First-principles data

Calculations on HgZn2Te3 [Cc] with HSE06 with spin-orbit coupling yield an E$_g$,dir − E$_g$ (HSE06+SOC) of 0.00 eV and a HSE06 band gap reduction due to spin-orbit coupling of 0.30 eV.

With HSE06 with spin-orbit coupling, we obtain for monoclinic BiBO$_3$ [Cc, monoclinic] an E$_g$,dir − E$_g$ (HSE06+SOC) of 0.12 eV and a HSE06 band gap reduction due to spin-orbit coupling of 0.70 eV.

Calculations on tetragonal Cu$_2$BeGeSe$_4$ [I$\bar{4}$, tetragonal] with HSE06 with spin-orbit coupling yield an E$_g$,dir − E$_g$ (HSE06+SOC) of 0.11 eV and a HSE06 band gap reduction due to spin-orbit coupling of 0.06 eV.

With HSE06 with spin-orbit coupling, we obtain for SrCu2SiSe4 [I-42m] an E$_g$,dir − E$_g$ (HSE06+SOC) of 0.00 eV and a HSE06 band gap reduction due to spin-orbit coupling of 0.00 eV.

Calculations on rhombohedral Na$_2$Pb$_2$TeSe$_2$ [R3m, rhombohedral] with HSE06 with spin-orbit coupling yield an E$_g$,dir − E$_g$ (HSE06+SOC) of 0.11 eV and a HSE06 band gap reduction due to spin-orbit coupling of 0.54 eV.

With HSE06 with spin-orbit coupling, we obtain for tetragonal PbSiC$_2$ [I$\bar{4}$2d, tetragonal] an E$_g$,dir − E$_g$ (HSE06+SOC) of 0.00 eV and a HSE06 band gap reduction due to spin-orbit coupling of -0.01 eV.

Calculations on cubic MgHg$_3$Te$_4$ [P$\bar{4}$3m, cubic] with HSE06 with spin-orbit coupling yield an E$_g$,dir − E$_g$ (HSE06+SOC) of 0.00 eV and a HSE06 band gap reduction due to spin-orbit coupling of 0.29 eV.

With HSE06 with spin-orbit coupling, we obtain for rhombohedral BiSbSe$_3$ [R3m, rhombohedral] an E$_g$,dir − E$_g$ (HSE06+SOC) of 0.00 eV and a HSE06 band gap reduction due to spin-orbit coupling of 0.43 eV.

Calculations on monoclinic Bi$_2$O$_5$ [C2/c, monoclinic] with HSE06 with spin-orbit coupling yield an E$_g$,dir − E$_g$ (HSE06+SOC) of 0.03 eV and a HSE06 band gap reduction due to spin-orbit coupling of -0.03 eV.

With HSE06 with spin-orbit coupling, we obtain for monoclinic TlBiS$_2$ [C2/m, monoclinic] an E$_g$,dir − E$_g$ (HSE06+SOC) of 0.02 eV and a HSE06 band gap reduction due to spin-orbit coupling of 0.42 eV.

With HSE06 with spin-orbit coupling, we obtain for AgCu2NbTe4 [P-42m] an E$_g$,dir − E$_g$ (HSE06+SOC) of 0.62 eV and a HSE06 band gap reduction due to spin-orbit coupling of 0.11 eV.

Calculations on orthorhombic CsSnBr$_3$ with HSE06 with spin-orbit coupling yield an E$_g$,dir − E$_g$ (HSE06+SOC) of 0.00 eV and a HSE06 band gap reduction due to spin-orbit coupling of 0.32 eV.

With HSE06 with spin-orbit coupling, we obtain for monoclinic CuZn$_2$GaTe$_4$ [Pc, monoclinic] an E$_g$,dir − E$_g$ (HSE06+SOC) of 0.00 eV and a HSE06 band gap reduction due to spin-orbit coupling of 0.26 eV.

Calculations on trigonal BaMg$_2$Bi$_2$ [P$\bar{3}$m1, trigonal] with HSE06 with spin-orbit coupling yield an E$_g$,dir − E$_g$ (HSE06+SOC) of 0.00 eV and a HSE06 band gap reduction due to spin-orbit coupling of 0.64 eV.

With HSE06 with spin-orbit coupling, we obtain for orthorhombic Cs$_2$PdS [Cmcm, orthorhombic] an E$_g$,dir − E$_g$ (HSE06+SOC) of 0.06 eV and a HSE06 band gap reduction due to spin-orbit coupling of 0.01 eV.

With HSE06 with spin-orbit coupling, we obtain for monoclinic NaBiS$_2$ [C2/m, monoclinic] an E$_g$,dir − E$_g$ (HSE06+SOC) of 0.00 eV and a HSE06 band gap reduction due to spin-orbit coupling of 0.86 eV.